Computed values

crystal	system	functional	remark	result
bare α-Al2O3(0001)	F atom (bonded to C, and to Al of the surface) of intact adsorbed CH2F2, coverage 0.73 per nm²	HSE06 ΔSCF on r2SCAN+rVV10 geometries	not checked against measurements	F 1s BE shift (reference: F attached to C in CH₂F₂ vapor) 0.17 eV
amorphous HfO2 with 6.7 OH per nm²	F atom (bonded to Hf of the surface) of reacted ClF3 (split into ClF (with no bond to the surface) and 2 × F (on Hf)), coverage 0.84 per nm²	PBEsol ΔSCF on r2SCAN+rVV10 geometries	not checked against measurements; one small patch, and a learned potential made the glass; other products may be lower	F 1s core-level shift vs. the mean of the 3 F atoms bonded to Cl in gas-phase ClF₃ -4.87 eV
bare (110) surface of rutile TiO₂	F atom (in F4Mo; bonded to Mo; F-Mo 1.85 Å; one of 2 alike) of reacted MoF6 (split into F4MoO (with O from the slab, on O and Ti) and 2 × F (on Ti)), coverage 0.87 per nm²	HSE06 ΔSCF on r2SCAN+rVV10 geometries	not checked against measurements; other products may be lower	F 1s BE shift (reference: F attached to Mo in MoF₆ vapor) -3.10 eV
bare AlN(10-10)	F atom (bonded to B, and to Al of the surface; one of 2 alike) of intact adsorbed BF3, coverage 1.08 per nm²	r2SCAN ΔSCF on r2SCAN+rVV10 geometries	not checked against measurements; at best metastable, as a reacted form is lower; a bond of the surface opens	F 1s BE shift (reference: F attached to B in BF₃ vapor) -2.79 eV; initial-state contribution to the F 1s core-level shift relative to F bonded to B in gas-phase BF₃ -0.43 eV; final-state term of ΔBE(F 1s) vs. gas-phase BF₃ (reference F bonded to B) -2.36 eV
clean Pt(111)	F atom (bonded to Pt of the surface; F-surface Pt 2.03 Å) of reacted ClF3 (split into ClF (on Pt) and 2 × F (on Pt)), coverage 0.94 per nm²	PBEsol ΔSCF on r2SCAN+rVV10 geometries	not checked against measurements; other products may be lower	ΔEB(F 1s) + Φ(adsorbate-free surface), relative to the average over 3 F bonded to Cl in gaseous ClF₃ -5.21 eV
β-Si3N4(0001) with 6.0 NH2 and 6.0 NH per nm²	F atom (in C5H4F3O2, which has no bond to the surface; bonded to C; one of 3 alike) of reacted trifluoroacetylacetone (enol) (split into C5H4F3O2 (with no bond to the surface) and H (on N)), coverage 0.67 per nm²	HSE06 ΔSCF on r2SCAN+rVV10 geometries	not checked against measurements; other products may be lower	core-level F 1s binding-energy shift (relative to F bonded to C in gaseous Htfac) -2.17 eV
distorted, bare (100) slab of cubic TaN	F atom (bonded to W, and to Ta of the surface; F-W 2.02 Å, F-surface Ta 2.33 Å) of intact adsorbed WF6, coverage 0.65 per nm²	r2SCAN ΔSCF on r2SCAN+rVV10 geometries	not checked against measurements; the thin slab distorts; the surface is metastable, as it has a lower form; a lower magnetic state wasn't used; the slab is probably too thin, so it may be 0.4 eV off; a bond of the surface opens	F 1s binding energy shift relative to F bonded to W in gas-phase WF₆ (work function of the adsorbate-free surface added) -5.77 eV; F 1s BE shift, initial-state part (adsorbate-free surface WF added, reference: F bonded to W in gas-phase WF₆) -3.29 eV; F 1s BE shift due to final-state effects, referenced to F bound to W in WF₆ vapor (WF of the adsorbate-free surface added to the BE) -2.48 eV
hydroxylated h-La₂O₃(0001) with 10.0 OH nm⁻²	F atom (bonded to 3 La of the surface) of reacted ClF3 (split into ClF2 (on La) and F (on La)), coverage 0.83 per nm²	PBEsol ΔSCF on r2SCAN+rVV10 geometries	not checked against measurements; one of several forms of this termination; the surface is metastable, as it has a lower form; other products may be lower; a little less sure, as it converged slowly	F 1s core-level shift vs. the mean of the 3 F atoms bonded to Cl in gas-phase ClF₃ -5.68 eV
pristine RuAl(110)	F atom (bonded to Al and Ru of the surface) of reacted SF4 (split into FS (on Ru), F (on Al) and 2 × F (on Al and Ru)), coverage 1.00 per nm²	r2SCAN ΔSCF on r2SCAN+rVV10 geometries	not checked against measurements; other products may be lower	ΔEB(F 1s) + Φ(adsorbate-free surface), relative to the average over 4 F bonded to S in gaseous SF₄ -5.03 eV; initial-state part of the F 1s shift (relative to F bonded to S in gaseous SF4, a mean over 4 such atoms, after adding the adsorbate-free surface's work function) -1.58 eV; final-state (screening) part of the F 1s shift (relative to F bonded to S in gaseous SF4, a mean over 4 such atoms, after adding the adsorbate-free surface's work function) -3.45 eV